Calculated properties

- zincblende gallium(III) phosphide(110) surface (F4̄3m), 3.9 Å film: HSE06@PBE calculated band gap 2.64 eV; vs experiment: bulk GaP (F-43m): band gap = 2.26 eV (approximate)
- L12 PdAu3 (Pm-3m), neutral C interstitial, 32-atom cell: DFT-PBE density of states within about 0.4 eV of the Fermi level 0.326 states/eV per atom
- α-cristobalite silicon dioxide (P4₁2₁2), point defect B_Si, 25% B: DFT-PBE net spin moment of the cell 1 μB, largest spin moment on one atom 0.143 μB
- monoclinic Hf₂In₂O₇ (C2/m): DFT-PBEsol calculated band gap 2.62 eV
- Ba2ZrHfO6 (P4/mmm), neutral O vacancy (next to 2 Hf), 30-atom cell, from the pure elements: DFT-PBEsol formation energy 6.76 eV
- hexagonal CdMg₃ (P6₃/mmc): MACE-MPA-0 (machine-learned potential) formation energy -0.07 eV/atom; vs experiment: formation enthalpy = -22.6 kJ/mol for CdMg3 (298 K)
- TiSnSSe3 (Cm): DFT (LDA) formation energy -0.79 eV/atom
- orthorhombic titania(001) surface (Pnma), 18.0 Å film: DFT-PBEsol mean distance to the nearest neighbour 1.833 Å, distance between the film's outermost nuclei 16.81 Å, shortest distance between two atoms 1.774 Å
- WC-type tantalum mononitride(112̄0) surface, 10.3 Å film: DFT-PBE work function 4.43 eV; vs experiment: TaN (phase not stated): work function = 4.3 eV (film, approximate, gate metal)
- orthorhombic Ag₃Sn(100) surface, 12.2 Å film: DFT-PBE mean distance to the nearest neighbour 2.982 Å, distance between the film's outermost nuclei 10.04 Å, shortest distance between two atoms 2.956 Å
- monoclinic aluminium chloride (C2/m), 2D sheet, 3 layers: r2SCAN+rVV10 electron affinity 2.26 eV
- PdNiGe2 (P21/m): rev-vdW-DF2 calculated band gap 0.00 eV
- monoclinic Ge₄STe₃ (Cm): PBE+rVV10L (remark: doubtful: it includes the strain energy of another functional's geometry) formation energy -0.13 eV/atom
- tetragonal MgO₂Pb (P4mm): HSE06@PBE calculated smallest direct gap 3.241 eV
- SnS2 (Fd-3m), (001) surface, 7.9 Å film: DFT-PBE calculated smallest direct gap 0.984 eV; vs experiment: bulk SnS2 (CdI2 type (C6), P-3m1): smallest direct gap = 2.88 eV (direct transition, optical absorption)
- BiBr₆In, 2D sheet, under +2.4% of biaxial strain in its plane: DFT-PBEsol electron affinity 4.24 eV
- monoclinic AlInN₂ (Cm): DFT-PBEsol calculated smallest direct gap 1.189 eV; vs experiment: Al0.5In0.5N (alloy, wurtzite, P63mc): optical gap = 2.56 eV (film, sputtered on sapphire, degenerate n-type 10^20-10^21 cm-3, Burstein-Moss shifted)
- tetragonal PbSnTe₂(110) surface (P4/mmm), 12.7 Å film: hybrid DFT (HSE06) calculated smallest direct gap 1.090 eV
- 2H graphite (carbon), neutral point defect V_C (site 2 of 2), 36-atom cell, from the pure elements: SCC-DFTB+LJ (tight binding) (remark: doubtful: it includes the strain energy of another functional's geometry) formation energy 8.18 eV
- MgCdSTe (P3m1): HSE06@PBE calculated band gap 1.36 eV
- 3R-copper indium oxide(112̄0) surface, 10.1 Å film: DFT-PBE calculated band gap 0.20 eV
- orthorhombic tantalum iridium telluride (Pmn2₁), 2D sheet, 1 layer: PET-OMat-S+D3(BJ) (machine-learned potential) formation energy -0.21 eV/atom
- rhombohedral C₂Si₃ (R3̄m), point defect B_C (site 2 of 2), 1 in 16: SCAN density of states within about 0.4 eV of the Fermi level 0.077 states/eV per atom
- trigonal Ga₂In₅Se₆SiTe₂ (P3m1), close pair: r2SCAN+D4 calculated gap between filled and empty levels 0.026 eV
- monoclinic Bi₄S₂Se₃Te (Cm): PET-OMat-S+D3(BJ) (machine-learned potential) volume 28.4 Å³/atom
- trigonal mercuric sulfide (P3₂21), point defect Bi_S, 1 in 12: PBE+D3 (remark: doubtful: it includes the strain energy of another functional's geometry) substitution energy 1.49 eV
- monoclinic Fe₆Mn(100) surface (C2/m), 13.3 Å film: SevenNet-0 (machine-learned potential) surface energy 1.77 J/m2
- orthorhombic BTO (Cmm2), neutral point defect V_O (5-fold site), under +2.4% of biaxial strain in the (110) plane, 40-atom cell: DFT (r2SCAN) (remark: doubtful: the moment doesn't fit the electron count, so bands are partly filled on this k-mesh) net spin moment of the cell 1.778 μB, largest spin moment on one atom 0.291 μB
- orthorhombic CdMg₃S₃Se (Pmm2): DFT-PBEsol elastic Debye temperature 273.1 K
- triclinic S₂SeSn₂Te (P1), point defect Br_S (site 4 of 4), 1 in 8: optB88-vdW (remark: doubtful: it includes the strain energy of another functional's geometry) substitution energy -0.67 eV
- monoclinic In₄SSe₃ (Cm): PBE+D3(BJ) hole mass (harmonic mean over directions) 0.154 m_e
- Ga2Al2NP3 (C2), Si substituting for N, 1 in 4: DFT-PBE lattice constant a 11.91 Å, lattice constant b 5.298 Å, lattice constant c 5.303 Å, mean distance from the doped site to its 4 nearest neighbours 2.376 Å, change in volume per atom 4.556 %